DFT results

When a slab model of the orthorhombic Pca21 Hf0.5Zr0.5O2 (101) surface (free-standing, 8 cation layers) (Ps along c, interleaved Hf and Zr atomic layers, double-sided HF adsorption, 1 per side per 37 Å² cell) is calculated with HSE06 on r²SCAN+rVV10 geometries (remark: not checked against measurements; it may have no barrier to the lower form; sensitive to the arrangement of H; only metastable; the k-mesh can miss a band edge), the ionisation energy (polarization's positive face) is 6.63 eV, the ionisation energy (polarization's negative face) is 9.01 eV, the electron affinity (polarization's positive face) is 2.20 eV, the electron affinity (polarization's negative face) is 4.58 eV and the calculated band gap (counting any surface states) is 4.42 eV.

We ran r²SCAN+rVV10 on a free-standing HfO2 slab (parent phase: monoclinic P21/c, orientation: (001), cation layers: 6) (2×1 cell, bare, doped with 1 N for O and 1 F for O per 53 Å² cell, dopants in the second cation layer) (remark: not checked against measurements; the k-mesh can miss a band edge) and found that its ionisation energy (face near the dopants) is 6.97 eV, its ionisation energy (far face) is 7.40 eV, its electron affinity (face near the dopants) is 3.19 eV, its electron affinity (far face) is 3.62 eV and its calculated band gap (counting any surface states) is 3.78 eV.